Zr3NbZn4 (P4/mmm); r2SCAN; mean atoms-in-molecules (AIM) basin volume for Zr: 16.6 Å3; mean atoms-in-molecules (AIM) basin volume for Nb: 17.4 Å3; mean atoms-in-molecules (AIM) basin volume for Zn: 18.7 Å3